DFT results

With DFT-r2SCAN, we obtain for a neutral Hf vacancy in HfTiO4 [Pc] (24-atom cell, from the pure elements) (remark: doubtful: it includes the strain energy of another functional's geometry) an energy of formation of 17.27 eV.

Calculations on neutral v_Nb (site 2 of 2) in ordered Ta0.25Nb0.75P [#5] (32-atom supercell, elemental reference states) with SevenNet-l3i5 (machine-learned potential) yield an energy of formation of 2.88 eV.